formula; space group; system; method; remark; result
BaPt₂P₃; #14; -; r²SCAN + spin-orbit coupling; The undoped crystal's own electrons and holes change the coefficient by 10 μV/K or more up to 10¹⁸ per cm³ at 300 K, up to 10²⁰ at 600 K and up to 10²⁰ at 900 K, and the second set's often at heavier doping and lower temperature too. Those values hang on the gap, and on giving electrons and holes the same relaxation time. r2SCAN usually makes a gap too narrow. HSE06 gives these bands a gap of 0.46 eV; "undoped conductivity over relaxation time (third, 300 K) 0.034 ×10¹⁸ per Ω m s; undoped conductivity over relaxation time (third, 600 K) 0.52 ×10¹⁸ per Ω m s; undoped conductivity over relaxation time (third, 900 K) 1.7 ×10¹⁸ per Ω m s"
ZnNiF₄; #65; 300 K; r²SCAN+U; -; "frequency below which heat is carried (50%) 96 cm-1; frequency below which heat is carried (90%) 216 cm-1"
K₃V₅O₁₄; #157; mobile holes (h⁺); r²SCAN + spin-orbit coupling; -; "Seebeck coefficient at 600 K (doping 1e+18 per cm³) 819 μV/K; Seebeck coefficient at 600 K (doping 1e+19 per cm³) 620 μV/K; Seebeck coefficient at 600 K (doping 1e+20 per cm³) 422 μV/K; Seebeck coefficient at 600 K (doping 1e+21 per cm³) 223 μV/K"
Ba₂Lu₂O₅; #123; conduction-band electrons; HSE06 + spin-orbit coupling; -; "Seebeck coefficient at 600 K (doping 1e+18 per cm³) -538 μV/K; Seebeck coefficient at 600 K (doping 1e+19 per cm³) -342 μV/K; Seebeck coefficient at 600 K (doping 1e+20 per cm³) -159 μV/K; Seebeck coefficient at 600 K (doping 1e+21 per cm³) -49 μV/K"
ordered Mg₀.₁₂₅Zn₀.₈₇₅O; #156; -; r²SCAN; -; mean linear thermal expansion (1300 K) 6.3 ppm/K
Zr₂FePdBi₂; #122; -; r²SCAN; -; "rms displacement at 298 K (Bi, c) 0.070 Å; rms displacement at 298 K (Bi, perpendicular to c) 0.071 Å"
Hf₃SiO₈; #121; -; r²SCAN; -; highest polar longitudinal frequency 929 cm-1
CrPTe; P213; -; r²SCAN and PBEsol+U; -; highest polar longitudinal frequency 333 cm-1